First-principles data

t-phase Hf0.5Zr0.5O2 (P42/nmc) with 12.5% Gd (cation-site basis) and 3.12% compensating O vacancies (O-site basis), coherent with the (001) plane of the polar phase at 0% biaxial strain, in its own most stable orientation, one SQS supercell (Hf14Zr14Gd4O62) | r²SCAN+rVV10 (remark: not checked against measurements; the tetragonal cell is distorted, and is tetragonal only on average) | mean optical permittivity 4.82
aqueous cleavage of the Si-H bond of Si(OSiH3)(SiH3)(OH)-H (a cluster model of silicon with oxygen) by water, microsolvated by 3 additional waters, in pure water, associative channel | ωB97M-V/C-PCM//B3LYP-D4 (remark: this method missed its lab check) | Gibbs energy barrier at 25 °C (largest rise from the reactants or any minimum reached first) 96.5 kJ/mol | log10 of the Eyring rate per bond in s⁻¹ (25 °C, in pure water) -4.1
amorphous phase of In-Ga-Zn-O with 2:1:1 cation stoichiometry, H atom (neighbours In at 1.74 Å (which has 4 O); nearest O at 2.37 and 2.73 Å) at interstitial H (charge -1; as H on metal; nearest metals In at 1.7 Å, Zn at 2.3 Å, Ga at 3.0 Å, In at 3.4 Å and In at 3.4 Å) | HSE06 on r²SCAN geometries (remark: such values missed their lab check, which had only other elements; a learned potential made the glass; usually not the lowest form at this charge) | quadrupole coupling C_Q of ²H 0.061 MHz | field-gradient asymmetry η 0.10
gaseous BCl(OtBu)⁻, singlet, in loosely held pieces, anion of: (tert-butoxo)chloroboron | ωB97X-D3(BJ) | zero-point energy 3.502 eV
gaseous Ir(thd)(CO)⁺, doublet, cation of: carbonyl(2,2,6,6-tetramethyl-3,5-heptanedionato)iridium | ωB97X-D3(BJ) | shortest Ir-O distance (center to ligand) 1.939 Å | longest Ir-O distance (center to ligand) 1.962 Å | Ir-C distance (center to ligand) 1.924 Å | smallest C-Ir-O angle 89 degrees | largest C-Ir-O angle 177 degrees | O-Ir-O angle 95 degrees
loss of neutral PF3 from Ir(PF3)2⁻ to form Ir(PF3)⁻ in the gas phase | ωB97M-V//ωB97X-D3(BJ) (remark: not checked against measurements; a ground state's spin is unsure) | dissociation energy at 0 K 3.08 eV
gaseous BeMe, name: methylberyllium | binary-encounter-Bethe (BEB) theory on Hartree-Fock orbitals with an ωB97M-V threshold (remark: not checked against measurements) | peak total electron-impact ionization cross section 5.53 Å² | electron energy at the peak of the ionization cross section 60 eV
AlH3Cl/Ir(111) | RPBE//rev-vdW-DF2 (remark: the same calculation in rev-vdW-DF2 missed its lab check; a bond is so stretched that an adsorbate may be little more than its pieces) | formation energy (against Al(s), HCl(g) and H2(g)) -4.07 eV
dissociative ionization of gaseous Co(CO)2(NO)(NH3) by electron impact to give Co(CO)2(NO) + NH3⁺ + 2 e⁻ | r²SCAN-D4//ωB97X-D3(BJ) (remark: not checked against measurements) | thermochemical threshold energy at 0 K 11.05 eV
amorphous indium-zinc oxide (1:3 In:Zn), O atom (bonded to 1 In and 3 Zn; 2.63 Å from the defect) at interstitial H (charge -1; as a hydroxyl; nearest metals Zn at 2.3 Å, Zn at 2.4 Å, Zn at 2.5 Å, Zn at 2.7 Å and Zn at 2.9 Å) | HSE06 on r²SCAN geometries (remark: such values missed their lab check; a learned potential made the glass; it may ionize in a larger cell; metals trap two of the electrons, and in HSE06 such forms are almost never as stable as charge +1; includes a lasting rearrangement of the glass) | quadrupole coupling C_Q of ¹⁷O 2.80 MHz
the gas-phase silylation TaF5 + SiH2Cl2 → Ta(SiHCl2)F4 + HF | PW6B95-D3(BJ)//ωB97X-D3(BJ) (remark: not checked against measurements; the saddle lies below the separated products) | activation enthalpy at 298 K (from separated reactants, singlet path) 163.1 kJ/mol
bare amorphous InGaZnO4, W atom (bonded to 6 C, and to Ga of the surface) of intact adsorbed W(CO)6, coverage 0.86 per nm² | HSE06 ΔSCF on r²SCAN+rVV10 geometries (remark: its lab check passed, but had no case like this; one small patch, and a learned potential made the glass; its calibration, in a metal, may not carry over; a bond of the surface opens; less sure for a transition metal in a compound) | core-level W 4f7/2 binding energy (from the vacuum level of the adsorbate-free surface, calibrated to one measured line) 38.13 eV